Simulation summary

[MACE-MPA-0 (machine-learned potential)] SrSc2ZrO6 (P21/c): atomic volume = 15.2 Å³ per atom